DFT results

DFT (r2SCAN) gives Ag3KCs2O6 (No. 12) (on the lattice of KRb2Ag3O6) a mean nearest-neighbor separation of 2.215 Å and a ⟨d⟩ from the Cs site to its 10 NNs of 2.981 Å.

DFT-PBEsol predicts that Ni4RhFe (No. 38) (+2% biaxial strain in the (001) plane, other dimensions held) has a mean nearest-neighbor separation of 2.505 Å, a minimum first-shell distance around Fe of 2.501 Å and a longest Fe–neighbour distance in the first coordination sphere of 2.585 Å.

DFT (r2SCAN) gives Al4Cu3La2Ge (No. 115) (on the lattice of La2Au3Al4Ge) a mean nearest-neighbor separation of 2.716 Å and a mean first-shell distance ⟨R⟩ for the Cu site of 2.584 Å.

DFT-PBEsol gives Ga6Co5V (No. 71) (+3% biaxial strain in the (010) plane, other dimensions held) a mean nearest-neighbor separation of 2.506 Å, a minimum first-shell distance around V of 2.592 Å and a longest V–neighbour distance in the first coordination sphere of 2.925 Å.

DFT (r2SCAN) predicts that PdFe2Mn3 (No. 156) (on the lattice of Mn3Fe2Ni) (remark: doubtful: a control may not isolate what it is meant to, or may not be quite as described) has a mean nearest-neighbor separation of 2.581 Å and a ⟨d⟩ from the Pd site to its 12 NNs of 2.638 Å.

r2SCAN+rVV10 predicts that Mo2WTaSe8 (No. 187) (+3% biaxial strain in the (0001) plane, other dimensions held) has a mean nearest-neighbor separation of 2.573 Å, a minimum first-shell distance around Mo of 2.563 Å and a longest Mo–neighbour distance in the first coordination sphere of 2.565 Å.

DFT-PBEsol gives TiLiAu (I4mm) (on the lattice of TiPdAu) a mean nearest-neighbor separation of 2.713 Å and a ⟨d⟩ from the Li site to its 10 NNs of 2.763 Å.

HSE06+D3 gives Te2I (C2/m) (+6.75% shear strain between [001] and [010]) a mean nearest-neighbor separation of 2.917 Å, a minimum first-shell distance around Te of 2.801 Å and a longest Te–neighbour distance in the first coordination sphere of 3.073 Å.